Calculated properties

- tetragonal LaAg2Al2 (P4/nmm), (100) slab, 13.2 Å slab: hybrid DFT (HSE06) (remark: doubtful: it includes the strain energy of another functional's geometry) surface energy 1.16 J/m²
- orthorhombic HfTa5W6 (Immm), (001) slab, 20.5 Å slab: DFT (r2SCAN) surface energy 3.08 J/m²